1. ZrPd14In in P4/mmm: r2SCAN EFG tensor eigenvalue V_zz for Zr -2.27 ×10²¹ V/m², η of the EFG at Zr 0.00, absolute value of eQV_zz/h at the zirconium nucleus 9.65 MHz, maximum zirconium nuclear quadrupole resonance (NQR) frequency 2.89 MHz, EFG tensor eigenvalue V_zz for In -0.85 ×10²¹ V/m², η of the EFG at In 0.00
2. CaMnRuO6 in #149: r²SCAN+U EFG tensor eigenvalue V_zz for Ca -1.23 ×10²¹ V/m², η of the EFG at Ca 0.00, absolute value of eQV_zz/h at the calcium nucleus 1.22 MHz, maximum calcium nuclear quadrupole resonance (NQR) frequency 0.261 MHz, EFG tensor eigenvalue V_zz for Mn 0.63 ×10²¹ V/m², η of the EFG at Mn 0.00
3. Na3ErY2S6 in #12: r2SCAN EFG tensor eigenvalue V_zz for Y 1.56 ×10²¹ V/m², η of the EFG at Y 0.01
4. Na2MgGeBr6 in #146: r²SCAN+rVV10 EFG tensor eigenvalue V_zz for Mg 0.121 ×10²¹ V/m², η of the EFG at Mg 0.00, absolute value of eQV_zz/h at the magnesium nucleus 0.582 MHz, maximum magnesium nuclear quadrupole resonance (NQR) frequency 0.175 MHz, EFG tensor eigenvalue V_zz for Ge -0.028 ×10²¹ V/m², η of the EFG at Ge 0.00